DFT results

film of Pt on α-Ga<sub>2</sub>O<sub>3</sub> (0001) by r²SCAN with HSE06 band edges (remark: this method failed its lab check) -> Schottky barrier height for electrons 0.88 eV, Schottky barrier height for holes 3.74 eV; vs measured: Pt on Ga2O3 (β): Schottky barrier for electrons = 1.13 eV (single crystal, blade-shaped sidewall after metal-assisted chemical etching, oxygen-deficient surface (O/Ga 1.08))
Mg-for-Ga substitution at the Au/GaAs interface, Au(001) on GaAs(001), 1.56×10¹⁴ per cm² by HSE (remark: an idealized interface; the same calculation in r2SCAN failed its lab check on Si and Ge) -> Schottky barrier height for electrons, φ<sub>Bn</sub> 1.01 eV, p-type Schottky barrier height 0.34 eV
Hf(0001) on InTaO4(010) (wolframite structure) by r²SCAN+rVV10 with HSE06 band edges -> Schottky barrier height for electrons 1.18 eV
Pd (001)/Si<sub>3</sub>N<sub>4</sub> (0001) (α-silicon nitride structure) by r²SCAN+rVV10 with HSE06 band edges -> Schottky barrier height for electrons 4.23 eV
film of BaGe on α-Ga<sub>2</sub>O<sub>3</sub> (0001) by r²SCAN with HSE06 band edges (remark: this method failed its lab check) -> Schottky barrier height for electrons 0.13 eV, Schottky barrier height for holes 4.49 eV
film of Zr<sub>3</sub>Au on Si (100) by r²SCAN with HSE06 band edges (remark: this method failed its lab check) -> Schottky barrier height for electrons 0.30 eV, Schottky barrier height for holes 0.82 eV
film of Ca on In<sub>2</sub>AsP (001) by r²SCAN with HSE06 band edges (remark: this method failed a lab check: a barrier's change between two contacts on one III–V crystal; this method failed a lab check: a barrier's change between two nitrides or other such compounds on Si or Ge) -> Schottky barrier height for electrons -0.57 eV, Schottky barrier height for holes 1.32 eV
C2/m Pt3Si(10-1) on I-42d CuGaSe2(110) by r²SCAN+rVV10 with HSE06 band edges (remark: this method failed a lab check: a barrier's change between two metals on one substrate) -> Schottky barrier height for electrons 0.64 eV, Schottky barrier height for holes 0.73 eV
ML MoSi<sub>2</sub>N<sub>4</sub> on an In (001) electrode by r²SCAN+rVV10 with HSE06 band edges (remark: this method failed a lab check: a barrier's change between two contacts, against spectra) -> Schottky barrier height for electrons 0.268 eV, Schottky barrier height for holes 2.109 eV
cubic ScAl<sub>3</sub> (100) contact on orthorhombic Mg<sub>2</sub>SiO<sub>4</sub> (101) by r²SCAN+rVV10 with HSE06 band edges (remark: this method failed a lab check: a barrier's change between two metals on one substrate) -> Schottky barrier height for electrons 2.17 eV, Schottky barrier height for holes 4.61 eV
film of Nb<sub>3</sub>Pt on Ga<sub>2</sub>AsSb (001) by r²SCAN with HSE06 band edges (remark: this method failed its lab check) -> Schottky barrier height for electrons 0.07 eV, Schottky barrier height for holes 0.34 eV
film of Ru<sub>2</sub>B<sub>3</sub> on AlN (0001) by r²SCAN with HSE06 band edges (remark: this method failed its lab check) -> Schottky barrier height for electrons 1.31 eV, Schottky barrier height for holes 4.30 eV
film of NbAl<sub>3</sub> on diamond (111) by r²SCAN with HSE06 band edges (remark: this method failed its lab check) -> Schottky barrier height for electrons 4.44 eV, Schottky barrier height for holes 0.85 eV
ML PdS<sub>2</sub> on a Re (0001) electrode by r²SCAN+rVV10 with HSE06 band edges (remark: the sheet didn't stay whole; this method failed a lab check: a barrier's change between two contacts, against spectra) -> Schottky barrier height for electrons 1.096 eV, Schottky barrier height for holes 1.141 eV
amorphous In2Zn2O5 on GaN by r²SCAN with hybrid band edges (remark: a learned potential made the glass; this method failed a lab check: barrier for electrons) -> conduction band offset of In<sub>2</sub>Zn<sub>2</sub>O<sub>5</sub> with respect to GaN -1.579 eV
Sn in place of Si at the interface of WSi2(110) on Si(001), 1.12×10¹⁴ per cm² by HSE (remark: an idealized interface; the same calculation in r2SCAN failed its lab check) -> Schottky barrier height for electrons, φ<sub>Bn</sub> 0.79 eV, p-type Schottky barrier height 0.36 eV